Calculated properties

ZrPd6Ga (space group P4/mmm) | rev-vdW-DF2 | density of states within about 0.4 eV of the Fermi energy: 0.460 states/eV per atom
WZnAl₂ (space group I4/mmm), germanium atom occupying an aluminum lattice site, 1 of 18 replaced | HSE06 (remark: doubtful: it includes the strain energy of another functional's geometry) | ΔE_sub: 0.89 eV